dried a-SiO2 with strained, exposed Si atoms and 1.4 free OH groups per nm², surface O atom (bonded to 2 Si, and to Al of the adsorbate; 0.6 Å below the adsorbate-free surface's top heavy atom) beside intact adsorbed AlMe2Cl, θ = 0.69 nm⁻²
functional: r2SCAN on r2SCAN+rVV10 geometries
remark: one small patch, and a learned potential made the glass; the surface is metastable, as it has a lower form; at best metastable, as a reacted form is lower
ground-state partial charge on O from Bader analysis: -1.64 e
q_Bader(O) with the core hole (hole charge included): -0.96 e